DFT results

Ba4Ca2NdAgHf8O24 in P1; DFT-r2SCAN; average volume per atom: 13.8 Å3/atom
boron monosulfide in P2/m, No. 10; DFT-r2SCAN; net magnetic moment μ: 0.00 μ_B/atom
copper nickel oxide (CuNi3O4) in I4/mcm, No. 140; r2SCANh; net magnetic moment μ: 0.00 μ_B/atom
sodium niobium telluride (NaNbTe2) in P63/mmc, No. 194, (0001) surface; r2SCAN+rVV10; specific surface energy: 0.65 J m-2
Tc2Se3S in P-1, No. 2; r2SCAN+rVV10; calculated band gap: 0.89 eV
chromium iron silicide (CrFe3Si4) in R3, No. 146; DFT-r2SCAN (remark: the magnetic order is undecided); net magnetic moment μ: 0.00 μ_B/atom
rock salt scandium monosulfide in Fm-3m, No. 225; DFT-r2SCAN; root mean square Fermi velocity: 7.66 10⁵ m/s; a-axis plasma frequency: 6.71 eV; ħω_p,b: 6.71 eV; c-axis plasma energy ħω_p: 6.71 eV
titanium niobium telluride (TiNb2Te) in P4/nmm, No. 129; r2SCAN+rVV10; average volume per atom: 20.4 Å3/atom
Mg6Si4C4O7 in P-3m1, No. 164; DFT-PBEsol; calculated band gap: 1.61 eV
NaBeP in P4/nmm; r2SCAN+rVV10; net magnetic moment μ: 0.00 μ_B/atom
magnesium nickel oxide (Mg3NiO4) in Pm-3m, No. 221, temperature: 300, grain: 20; Boltzmann equation in PET-OMat, on a structure that the potential relaxed and DFT didn't; directionally averaged lattice contribution to the thermal conductivity at 300 K (MLFF + BTE): 26.70 W m-1 K-1; BTE-calculated κ_latt in the direction of easiest heat flow at 300 K (ML interatomic potential): 26.70 W m-1 K-1; phonon thermal conductivity κph in the direction where it is lowest, from the Boltzmann equation with an ML potential at 300 K: 26.70 W m-1 K-1; highest-to-lowest directional ratio of lattice thermal conductivity κl at 300 K obtained by solving the BTE with a machine learning potential (MLP): 1.00; average lattice thermal conductivity without isotope scattering at 300 K from the Boltzmann transport equation with a machine-learned interatomic potential: 27.89 W m-1 K-1; average phonon broadening relative to mode frequency at 300 K from the BTE with a machine-learning force field: 1.23 %
Al4GeAs3 in P-43m, No. 215; DFT-r2SCAN; compression modulus: 70 GPa
TaNbRe2 in Fm-3m, (211) surface; DFT-r2SCAN; specific surface energy: 3.51 J m-2
lutetium tantalum nitride (LuTa2N2) in P-3m1, No. 164; DFT-r2SCAN; average volume per atom: 13.1 Å3/atom
intermetallic Pd2Hg in P-3m1, No. 164; optB86b-vdW; crystallographic density Dx: 13.66 g/cc; energy above the convex hull of competing phases: 132 meV atom⁻¹; N(EF): 0.49 per eV per atom
lanthanum osmium iridium antimonide (LaOs3IrSb12) in R-3, No. 148, (10-11) surface; DFT-r2SCAN (remark: may be polar); specific surface energy: 1.19 J m-2
LiBiO3 in R-3; r2SCAN, of the electrons alone, at long wavelengths; optical birefringence: 0.300; real part of the refractive index: 2.119
TaGaSrBaO6 in F-43m, No. 216; PBE0; calculated minimum direct energy gap: 6.36 eV; calculated band gap in the presence of spin-orbit coupling: 6.27 eV; crystallographic density Dx: 7.50 g/cc; energy above the convex hull of competing phases: 10 meV atom⁻¹
alpha-pentatantalum trisilicide in I4/mcm, No. 140; DFT-r2SCAN; E_form: -0.67 eV/atom [measured: formation enthalpy -334.9 kJ/mol, or -0.4339 eV/atom]
Rb7Na3Er4IO3F21 in R3, No. 146; r2SCAN+rVV10; crystallographic density Dx: 4.79 g/cc; energy above the convex hull of competing phases: 36 meV atom⁻¹
Pt3TeSe3 in R3m, No. 160; vdW-DF3-opt2; crystallographic density Dx: 10.79 g/cc; energy above the convex hull of competing phases: 16 meV atom⁻¹; N(EF): 0.34 per eV per atom
Zr3B4N in R-3m, No. 166; DFT-r2SCAN; E_form: -1.25 eV/atom
intermetallic VFeAl4 in P4/mmm, No. 123; DFT-r2SCAN; crystallographic density Dx: 4.30 g/cc; energy above the convex hull of competing phases: 80 meV atom⁻¹; cohesive energy: 4.18 eV/atom; N(EF): 0.13 per eV per atom
potassium aluminum tin phosphide (KAl3SnP4) in P63mc, No. 186; r2SCAN+rVV10; compression modulus: 62 GPa
LiNa2K3AsP17 in P1, No. 1; DFT-HSE06; E_form: -0.35 eV/atom
rubidium potassium bismuth sulfide (RbK2Bi3S6) in P-3m1, No. 164; r2SCAN+rVV10; E_form: -0.95 eV/atom
Mg2HgTe3 in Cc; r2SCAN+rVV10; crystallographic density Dx: 5.17 g/cc; energy above the convex hull of competing phases: 12 meV atom⁻¹; cohesive energy: 2.69 eV/atom
TiZn3Ge2N6 in Pna21, No. 33; r2SCAN, on the structure from HSE06; r2SCAN electronic dielectric constant ε∞: 6.05
CuSbI in R-3m; r2SCAN+rVV10; crystallographic density Dx: 5.83 g/cc; energy above the convex hull of competing phases: 71 meV atom⁻¹; cohesive energy: 2.89 eV/atom
samarium vanadium oxide (Sm2VO5) in Pnma, No. 62; r2SCAN+U; E_form: -3.42 eV/atom
mercury indium sulfide (HgIn2S2) in P-3m1, No. 164; DFT-HSE06; net magnetic moment μ: 0.00 μ_B/atom
MnCo2Ga3 in P4/mmm; DFT-r2SCAN; width of the energy window where the principal components of Re ε differ in sign: 0.00 eV; chroma √(a*² + b*²): 3; L* value: 74; a* value: 0.00; colour coordinate b*: 3; minimum ħω_p over polarizations: 3.27 eV